When an interstitial O2 molecule in amorphous InGaZnO4 is calculated with DD-PBE0 (remark: a learned potential made the glass; not checked against measurements, and a related check on crystals missed), the standard deviation over sites beside voids of the effective correlation energy U is 0.49 eV.
We ran HSE06 hybrid DFT on an O<sub>2</sub> molecule at an interstitial site in amorphous InGaZnO with an In:Ga:Zn ratio of 3:1:2 (remark: a learned potential made the glass; not checked against measurements, and a related check on crystals missed) and found that its standard deviation over sites beside voids of the effective correlation energy U is 0.53 eV.
We ran HSE06 (relaxed in HSE06) on an O<sub>2</sub> molecule at an interstitial site in amorphous InGaZnO with an In:Ga:Zn ratio of 1:3:2 (remark: a learned potential made the glass; not checked against measurements, and a related check on crystals missed) and found that its standard deviation over sites beside voids of the effective correlation energy U is 0.41 eV.
When an O<sub>2</sub> molecule at an interstitial site in amorphous InGaZnO with an In:Ga:Zn ratio of 5:1:6 is calculated with HSE06 hybrid DFT (remark: a learned potential made the glass; not checked against measurements, and a related check on crystals missed), the standard deviation over sites beside voids of the effective correlation energy U is 0.34 eV.